First-principles data

Ti2TaNi2Al5 in P4/mbm, (100) surface, 17.2 Å film by DFT (r2SCAN) → work function 4.09 eV
Sr3Ga2As4 in C2/c by DFT (PBEsol) → volume 26.4 Å³/atom
Mg-Ag-Zn compound Mg5AgZn2 in #140, point defect Cd_Zn, 12.5% Cd-doped by DFT-LDA → density of states within about 0.4 eV of the Fermi level 0.334 states/eV per atom
MgMn2Cl6 (magnesium manganese chloride) in #12, point defect Cu_i[0], supercell of 36 atoms by optB88-vdW (remark: not the ground state) → net spin moment of the cell 39 μB, largest spin moment on one atom 4.560 μB
Y4ScSe7 (yttrium scandium selenide) in #8, point defect V_Y[0] (site 1 of 4), relative to the pure elements, supercell of 36 atoms by SOGGA (remark: doubtful: it includes the strain energy of another functional's geometry) → defect formation energy 3.88 eV
alpha-cristobalite GeO2 in P41212, (100) surface, 10.0 Å film by DFT (r2SCAN) → surface energy 0.56 J/m2
NbCoP (niobium cobalt phosphide) in #62, (100) surface plane, film thickness 12.1 Å by MS-PBEl (remark: doubtful: it includes the strain energy of another functional's geometry) → surface energy 2.77 J/m2
Ca8PtIn2 in P-1, Sn substituting for In, 1 in 6 by PET-OMat-S (machine-learned potential) → substitution energy -0.68 eV
Cd6S4SeTe in #156, point defect V_Cd[0] (site 4 of 6), relative to the pure elements, supercell of 36 atoms by DFT-LDA (remark: doubtful: it includes the strain energy of another functional's geometry) → defect formation energy 3.50 eV
delafossite AgInO2 in #166, point defect Fe_In, on 1 of 7 sublattice sites by DFT (PBEsol) → substitution energy 1.51 eV
Ag-Cu-In compound AgCuIn4 in #66, point defect V_In[0] (site 1 of 2), supercell of 36 atoms by DFT (PBEsol) (remark: doubtful) → density of states within about 0.4 eV of the Fermi level 0.357 states/eV per atom
Ba-Mg-Rh-Cu compound Ba4Mg2RhCu in #187 by DFT (r2SCAN) → density of states within about 0.4 eV of the Fermi level 0.830 states/eV per atom
MoSi2 (molybdenum silicide) in #62, (001) surface plane, film thickness 12.5 Å by r2SCAN+SOC → calculated band gap 0.00 eV
HfTi2Se in Cmcm by MS-PBEl (remark: doubtful: it includes the strain energy of another functional's geometry) → energy of formation -0.66 eV/atom
ZnO in F-43m, Pd substituting for Zn, 1 in 16 by hybrid DFT (HSE06) (remark: doubtful: the cell's symmetry or starting geometry may have kept it from a lower structure) → calculated gap between filled and empty levels 0.993 eV
cotunnite PbCl2(001) slab, film thickness 19.9 Å by PET-OMAD-S (machine-learned potential) → surface energy 0.30 J/m2
Mg-Au-Sn compound Mg4AuSn in #166, point defect Ga_Mg (10-fold site), on 1 of 16 sublattice sites by r2SCAN+rVV10 (remark: doubtful) → substitution energy 0.14 eV
Ti3MoSi4 in Pmmm, W substituting for Mo, 1 in 4 by DFT (r2SCAN) → substitution energy 0.47 eV
Fe-Pt-Ni compound Fe4Pt5Ni4 in #2 by mBEEF → density of states within about 0.4 eV of the Fermi level 0.645 states/eV per atom, spin polarisation near the Fermi level -53.11 %, largest spin moment on one atom 3.301 μB
ordered CdS0.25Se0.25Te0.5 in #47 by PET-OMAD-S (machine-learned potential) → volume 24.2 Å³/atom
TaRhNi4 in F-43m, neutral Ta-on-Ni antisite, 24-atom cell, from the pure elements by hybrid DFT (HSE06) (remark: doubtful: it includes the strain energy of another functional's geometry) → defect formation energy -0.43 eV
ordered Hf0.5Zr0.5PdCuAl in #115 by vdW-DF2 → density of states within about 0.4 eV of the Fermi level 0.418 states/eV per atom
delafossite PdCoO2 in #166, point defect Nb_Co, 14.3% Nb-doped by BEEF-vdW (remark: doubtful: the average over energy may be far from the value at the Fermi level itself, and can even change the other way) → density of states within about 0.4 eV of the Fermi level 0.403 states/eV per atom
FrTlCl3 (francium thallium chloride) in #225 by DFT (r2SCAN) → volume 35.2 Å³/atom